DFT results

Q: What does r2SCAN+SOC give for a neutral C interstitial in YAuGa6 (P4/mmm) (32-atom cell)?
A: The N(E) within ~0.4 eV of E$_{F}$ is 0.312 states/eV per atom.

Task: estimate the optB86b-vdW result for the (001) Pd$_{6}$Cu$_{2}$Ge surface (C2/m, monoclinic) (15.4 Å slab) (remark: doubtful: it includes the strain energy of another functional's geometry).
Answer: surface energy γ 2.12 J/m^2

Q: What does r2SCAN+SOC give for a Zn$_\text{Ga}$ center in AuCu$_{2}$GaTe$_{4}$ (I$\bar{4}$2m, tetragonal) (1/4 substitution) (remark: doubtful: it includes the strain energy of another functional's geometry)?
A: The substitution energy is 0.35 eV.

Q: What does rVV10 give for SbSeS (Cm, monoclinic)?
A: The cell volume per atom is 26.6 Å3/atom.

Task: estimate the GGA-PBEsol result for Ba$_{2}$Au$_{3}$Zn$_{4}$Ge (P$\bar{4}$m2, tetragonal).
Answer: N(E) within ~0.4 eV of E$_{F}$ 0.467 states/eV per atom

Task: estimate the GGA-PBEsol result for the (010) AuAg$_{5}$Zn$_{6}$ surface (Cmmm, orthorhombic) (19.7 Å slab).
Answer: N(E) within ~0.2 eV of E$_{F}$ 0.260 states/eV per atom

Task: estimate the optB88-vdW result for a neutral O$_\text{i}$ center in Pt$_{5}$Zn$_{6}$ (Immm, orthorhombic) (33-atom simulation cell, Zn-rich chemical potentials) (remark: doubtful: it includes the strain energy of another functional's geometry).
Answer: defect formation enthalpy ΔH$_{f}$ -1.07 eV

Task: estimate the MS2 result for the (10$\bar{1}$0) BaMg$_{2}$FeH$_{8}$ surface (P$\bar{3}$m1, trigonal) (11.7 Å slab).
Answer: theoretical direct gap E$_{g}$,dir 2.430 eV

Q: What does HSE06 hybrid DFT give for a film, in (100) orientation, of TiCoPtGa (≈10 Å thick, Ga → Al substitution at the outermost Ga sites)?
A: The N(E) within ~0.2 eV of E$_{F}$ is 0.498 states/eV per atom.

Task: estimate the r2SCAN meta-GGA result for BeZnGe$_{2}$N$_{4}$ (Ama2, orthorhombic).
Answer: cell volume per atom 10.3 Å3/atom

Task: estimate the DFT-LDA result for Hf$_{4}$TaMo$_{3}$Nb$_{4}$ (I4mm, tetragonal) (remark: doubtful: it includes the strain energy of another functional's geometry).
Answer: ΔH$_{mix}$ relative to HfTaNb (P4/nmm) and HfMoNb (P4/nmm) 8.545 meV atom⁻¹

Q: What does HSE06 hybrid DFT give for CsRb$_{2}$Au$_{3}$Sb$_{2}$ (R$\bar{3}$m, rhombohedral)?
A: The crystallographic density D$_{x}$ is 6.674 g cm⁻³, the average nearest-neighbor distance is 3.095 Å, the lattice parameter a is 6.660 Å, the cell parameter along the c axis is 22.12 Å and the average bond length from Sb to its 3 closest atoms is 2.661 Å.